## BiSnInAu3 (R3, #146)
HSE results
density of electronic states g(E) within roughly 0.4 eV on either side of the Fermi level: 0.365 states/eV per atom